Calculations on Cr on Si's site in beta-Si3N4 (space group P63/m) (charge -2, spin 2, about Cs symmetry, nucleus: Cr with 4 N at 1.94 to 2.00 Å, part of the defect and with the most spin) with PBEsol on HSE06 geometries (remark: not checked against measurements; the sign means little, as η is near 1) yield a quadrupole coupling eQVzz/h of ⁵³Cr of 31.0 MHz.

Calculations on interstitial N in Pt (space group Fm-3m) (most stable site, N next to 4 Pt, N taken from N2 gas) with r²SCAN (remark: this method missed its lab check on heats of solution; run without spin, though r2SCAN would give the crystal moments) yield a solution energy (without zero-point energy) of 1.97 eV and a solution energy (with zero-point energy) of 2.02 eV.

Calculations on Sn on Ga's site next to interstitial F in InGaZnO4 (space group P2/m) (Ga and Zn ordered in rows, charge +1, spin 1/2, about Cs symmetry, nucleus: Ga with 5 O at 1.90 to 2.01 Å, 2.01 Å from the atom with the most spin) with PBEsol on HSE06 geometries yield a net spin on the atom (in its Voronoi cell) of -0.007 electrons.

With GGA-PBEsol, we obtain for polar Pca2₁ Hf0.5Zr0.5O2 containing Ba on 3.12% of cation sites together with compensating O-site vacancies on 1.56% of O sites ((001)-oriented film, ε = -3% (biaxial), one Zr16Hf15BaO63 special quasirandom structure, monodomain, x1 along the long cell axis, x3 along P referenced to fluorite) (remark: not checked against measurements) a piezoelectric constant e31 of -0.58 C/m², a piezoelectric constant e32 of -1.91 C/m², a piezoelectric constant e15 of 0.02 C/m² and a piezoelectric constant e24 of 0.83 C/m².

Calculations on gaseous WClBr2 (name: dibromochlorotungsten) with ωB97M-V//ωB97X-D3(BJ) (remark: not checked against measurements) yield a vertical ionization energy of 8.36 eV, a vertical electron affinity of 1.59 eV, an adiabatic electron affinity of 2.04 eV and an anion vertical detachment energy of 2.67 eV.

Calculations on polar orthorhombic (Pca21) Hf0.5Zr0.5O2 with Sn on 6.25% of the cation sites and uncompensated vacancies on 3.12% of the O sites (stress-free, one quasi-random Hf15Zr15Sn2O62 cell, uniform polarization reversal through the tetragonal structure) with r²SCAN (remark: the same calculation in r2SCAN+rVV10 missed its lab check; the tetragonal structure is distorted; real films switch at far lower fields) yield an intrinsic coercive field from the path's steepest slope (forward) of 10.8 MV/cm and an intrinsic coercive field from the path's steepest slope (backward) of 3.9 MV/cm.

Calculations on near-interfacial V_O in an amorphous SiO2/InGaZnO4 bilayer, both layers amorphous (distance from interface 1 into the amorphous InGaZnO4: 2.2 Å) with r²SCAN (remark: one site in one model; shallow levels aren't counted; a lower structure may be missing) yield a stable charge across the gap of amorphous InGaZnO4 of 2 e.

Calculations on monoclinic (P21/c) ZrO2 with N on 3.12% of the anion sites and F on 3.12% of the anion sites (unstrained Zr32O60N2F2 supercell) with HSE (remark: not checked against measurements) yield a mean optical permittivity of 4.55.

With HSE06 on r2SCAN geometries, we obtain for an O atom (bonded to 2 In and 2 Ga; 2.33 Å from the defect) at an O vacancy (charge +2; the missing O was bonded to 1 In and 2 Ga; nearest metals Ga at 2.4 Å, In at 2.5 Å, Ga at 2.9 Å, Ga at 2.9 Å and Ga at 3.3 Å) in amorphous In-Ga-Zn oxide (In:Ga:Zn = 1:4:1) (remark: such values missed their lab check; a learned potential made the glass) a quadrupole coupling C_Q of ¹⁷O of 2.42 MHz.

With rev-vdW-DF2//r2SCAN+rVV10, we obtain for the reaction Hf* + 4 F* + 4 HCOOH(g) → Hf vacancy + Hf(HCOO)4(g) + 4 HF(g) at a top Hf atom (originally bonded to 5 F and 1 O) on amorphous-phase HfO2, θ(F) = 6.7 nm⁻² (simulation cell with a 1.19 nm² cross-section parallel to the surface) (remark: r2SCAN+rVV10 missed its lab check on which materials etch; one patch of a glass that a learned potential made; the surface is metastable, as it has a lower form) an overall reaction energy per atom removed of 4.32 eV.

With r2SCAN-D4//ωB97X-D3(BJ), we obtain for the electron-impact fragmentation of HfCl2(NH3) gas into the anion HfCl2⁻ and the cation NH3⁺ (remark: not checked against measurements) a thermochemical threshold energy at 0 K of 9.63 eV.

Calculations on a surface O atom (bonded to H and 2 Zn; accepting an H bond from O; 0.2 Å above the adsorbate-free surface's top heavy atom) beside the adsorbed product of the step O-H* + InMe3 → O-InMe2* + CH4 on hydroxylated wurtzite ZnO(0001), with 5.6 bridging OH per nm² (coverage 0.92 per nm²) with PBEsol ΔSCF on r2SCAN+rVV10 geometries (remark: its lab check passed, but had no case like this; the slab has an unscreened polarization field; the slab's own field lowers the top's lines by roughly 0.2 eV against the substrate's; the product may have lower forms) yield a core-level O 1s binding energy (from the vacuum level of the adsorbate-free surface, calibrated to one measured line) of 534.55 eV and a core-level O 1s binding-energy shift (relative to the substrate's own line) of 1.02 eV.

Calculations on the reaction MoO2I2(g) + 2 N2H4(g) → Mo(s) + 2 H2(g) + 2 N2(g) + 2 H2O(g) + 2 I(g) with RPBE//rev-vdW-DF2 (remark: this method missed its lab check, putting depositions too far uphill) yield an electronic reaction energy of 2.09 eV, a reaction free energy with each gas at 1 bar (200 °C) of -1.40 eV, a reaction free energy with each gas at 1 bar (300 °C) of -2.00 eV and a reaction free energy with each gas at 1 bar (400 °C) of -2.61 eV.

Calculations on H2S adsorbed on Si(100)-(2×1), with one Br on each dimer atom (coverage 0.85 per nm², intact) with r2SCAN+rVV10 yield a net Bader charge on the adsorbate of 0.01 e and a vacuum level shift on adsorption of 0.16 eV.

With r2SCAN+rVV10//rev-vdW-DF2, we obtain for the reaction (MeCp)* → cyclo[C(CH2)CHCHCHCH]* + H* on Ir(211) (remark: the same calculation in rev-vdW-DF2 missed its lab check) an activation barrier from the adsorbed reactant of 0.67 eV.

With r2SCAN on r2SCAN+rVV10 geometries, we obtain for an Al atom (bonded to 2 C and Cl, and to Si and Ti of the surface) of intact adsorbed AlMe2Cl on bare C54-TiSi2(001) (coverage 0.64 per nm²) (remark: the thin slab distorts; the surface is metastable, as it has a lower form; at best metastable, as a reacted form is lower) a Bader charge of Al (ground state) of 2.20 e, a Bader charge of Al (with the core hole, counting its charge) of 1.48 e and an adsorbate's gain of Bader electrons with the core hole (which overstates the charge transfer) of 1.31.